Simulation summary

compound & case & theory & shortest C-W distance [Å] & Bader charge of the C solute [e] & expansion normal to the boundary, relative to the clean one [Å] \\
\hline
C at the Σ5 (210)[001] symmetric tilt grain boundary in bcc W & interstitial, 1.11 solute atoms per nm² & r2SCAN & 2.11 & -1.72 & 0.03 \\